Calculated properties

Li12RhZn6 (R-3) by r²SCAN+rVV10 -> E_form -0.13 eV/atom